- tetragonal V<sub>2</sub>CoGa (space group P4/mmm, no. 123), neutral Co antisite on the Ga site (Co<sub>Ga</sub>), 32-atom host supercell, chemical potentials taken from the elemental phases: r2SCAN meta-GGA energy of formation 0.55 eV